PET-OMAD-S (machine-learned potential) run on MoN₂Nb [P3̄m1] finished: softest optical mode frequency at q = 0 (negative if unstable) = 103.7 cm⁻¹